Simulation summary

Crystal	Space group	Case	Method	Remark	Highest Γ-point phonon frequency [cm⁻¹]
AsBaO6Sb	#149	-	MACE-MPA-0 (machine-learned potential)	without LO-TO splitting	673
B2Pt2Y	#70	-	MACE-MPA-0 (machine-learned potential)	doubtful: it relaxed to a cell whose proportions differ from the given one's by over 8%; without LO-TO splitting	649
Co3Pt5	#123	-	EAM (force field)	without LO-TO splitting	240
AlB2-type CrB2	P6/mmm	+3% biaxial strain in the (0001) plane, other dimensions held	PET-OMat-S (machine-learned potential)	without LO-TO splitting	797
tetragonal CHN	#107	under 1.5 GPa	vdW-DF-cx	without LO-TO splitting	2847
Sc4Ag2CuAl	R-3m	-	HSE03	without LO-TO splitting	281
Cr4Nb5W	#123	-	r2SCAN	without LO-TO splitting	284
AgPt8	#139	-	PBEsol	without LO-TO splitting	189
CaSbSe2F	P4/nmm	-	PET-MAD-S 1.6+D3(BJ) (machine-learned potential)	without LO-TO splitting	347
C3Ti3V	#63	-	GFN1-xTB (tight binding)	without LO-TO splitting	601
AgIn4	R-3m	-	PBEsol	without LO-TO splitting	135
CoFePt	#62	-	PBEsol	without LO-TO splitting	250